Computed values

DFT-PBE run on Ba1 Si2 (P6/mmm), (11-20) face, t_film = 16.4 Å (remark: doubtful: it includes the strain energy of another functional's geometry) finished: surface energy γ = 0.3 J/m^2
PET-OMAD-S (machine-learned potential) run on PbSiGe2 (Pmn21), (010) surface, 8.5 Å film finished: surface energy γ = 0.6 J/m^2
SevenNet-l3i5 (machine-learned potential) run on Ba2 Hf1 O4 (I4/mmm), (0 0 1) face, t_film = 13.5 Å finished: surface energy γ = 0.5 J/m^2
MS2 run on Ga2AlAs3 (Imm2), (010) surface, 6.0 Å film (remark: doubtful: it includes the strain energy of another functional's geometry) finished: surface energy γ = 0.8 J/m^2
DFT (LDA) run on zinc blende CuCl (F-43m), (1 1 0) face, t_film = 9.4 Å (remark: doubtful: it includes the strain energy of another functional's geometry) finished: surface energy γ = 0.2 J/m^2
PET-OMat-S (machine-learned potential) run on Pt1 Si2 Ti1 (Pmn2_1), (0 1 0) face, t_film = 5.5 Å finished: surface energy γ = 1.5 J/m^2
DFT-PBEsol run on Zn2BVAs4 (I-4), (100) surface, 13.4 Å film finished: surface energy γ = 1.0 J/m^2
rigid-ion Morse (force field) run on Sr2ZrTiO6 (I4/m), (100) surface, 11.1 Å film finished: surface energy γ = 1.7 J/m^2
PET-OMAD-S (machine-learned potential) run on Ge1 N4 Si2 (P2_1/m), (0 1 0) face, t_film = 4.5 Å finished: surface energy γ = 2.7 J/m^2
CHGNet 0.3.0 (machine-learned potential) run on Ca2 N1 (R-3m), (11-20) face, t_film = 8.9 Å finished: surface energy γ = 0.6 J/m^2
PET-OMat-S (machine-learned potential) run on MoSi2-type HfPd2, (1 1 0) face, t_film = 7.3 Å finished: surface energy γ = 1.4 J/m^2
SevenNet-l3i5 (machine-learned potential) run on Cu1 W1 (Cmme), (0 1 0) face, t_film = 8.2 Å finished: surface energy γ = 2.6 J/m^2
DFT (LDA) run on B2 Mo1 (P6_3/mmc), (10-10) face, t_film = 5.0 Å (remark: doubtful: it includes the strain energy of another functional's geometry) finished: surface energy γ = 3.0 J/m^2
DFT-PBEsol run on Al2 Nb1 Ru4 Ti1 (R-3m), (11-20) face, t_film = 6.4 Å finished: surface energy γ = 2.7 J/m^2
DFT-r2SCAN run on orthorhombic NiGe, (0 1 0) face, t_film = 3.5 Å (remark: doubtful: it includes the strain energy of another functional's geometry) finished: surface energy γ = 1.4 J/m^2
DFT-PBEsol run on Ag3 Au1 S2 (R32), (0001) face, t_film = 11.0 Å (remark: doubtful: it includes the strain energy of another functional's geometry) finished: surface energy γ = 0.8 J/m^2
DFT-r2SCAN run on Ti (Fm-3m), (1 1 0) face, t_film = 17.2 Å finished: surface energy γ = 2.0 J/m^2 [measured: Ti (P63/mmc): mean surface energy = 1.7 J/m²]
DFT-PBE run on C1 N2 Ti1 W2 (P-6m2), (11-20) face, t_film = 8.6 Å (remark: doubtful: it includes the strain energy of another functional's geometry) finished: surface energy γ = 3.3 J/m^2
SevenNet-0 (machine-learned potential) run on Al1 Co1 Cu1 Ti1 (P4mm), (1 1 0) face, t_film = 9.9 Å finished: surface energy γ = 1.4 J/m^2
DFT-r2SCAN run on alpha-cristobalite SiO2 (P41212), (001) surface, 7.1 Å film finished: surface energy γ = 2.2 J/m^2 [measured: SiO2 (phase not stated): mean surface energy = 0.307 J/m² (silica)]
DFT-PBEsol run on O6 Sn1 Sr2 Ti1 (I4/m), (1 0 0) face, t_film = 11.2 Å finished: surface energy γ = 1.1 J/m^2
DFT-PBE run on S1 Se2 Zn3 (P3m1), (11-20) face, t_film = 4.0 Å finished: surface energy γ = 0.2 J/m^2
SevenNet-l3i5 (machine-learned potential) run on NdB6 (Pm-3m), (110) surface, 5.8 Å film finished: surface energy γ = 2.3 J/m^2
DFT-PBE run on Hf3TiO8 (Immm), (010) surface, 10.1 Å film (remark: doubtful: it includes the strain energy of another functional's geometry) finished: surface energy γ = 1.0 J/m^2
DFT-PBE run on As2 Co1 Mn1 (Pmn2_1), (1 0 0) face, t_film = 5.2 Å finished: surface energy γ = 1.1 J/m^2
spline MEAM (force field) run on Mo, (1 1 1) face, t_film = 8.1 Å finished: surface energy γ = 3.2 J/m^2 [measured: Mo (Im-3m): mean surface energy = 1.96 J/m² (at melting point)]
PW91 run on VMnC (I-4m2), (100) surface, 5.9 Å film (remark: doubtful: it includes the strain energy of another functional's geometry) finished: surface energy γ = 2.1 J/m^2
DFT-PBE run on Ge2 S1 Te1 (Cm), (0 1 0) face, t_film = 4.0 Å finished: surface energy γ = 0.2 J/m^2
SevenNet-l3i5 (machine-learned potential) run on Ge2 Ni1 Ru1 (Pmn2_1), (0 1 0) face, t_film = 5.7 Å finished: surface energy γ = 1.7 J/m^2
PET-OMat-S (machine-learned potential) run on C2 Mo1 Si1 (R3m), (11-20) face, t_film = 6.2 Å finished: surface energy γ = 1.9 J/m^2
optB88-vdW run on Al6 Nb1 Ta1 (C2/m), (0 1 0) face, t_film = 9.6 Å (remark: doubtful: it includes the strain energy of another functional's geometry) finished: surface energy γ = 2.0 J/m^2
DFT-PBEsol run on ferrite (Fe), (1 1 1) face, t_film = 7.4 Å (remark: doubtful: it includes the strain energy of another functional's geometry) finished: surface energy γ = 3.1 J/m^2 [measured: Fe (Im-3m): mean surface energy = 2.1 J/m² (generally measured just below the melting point)]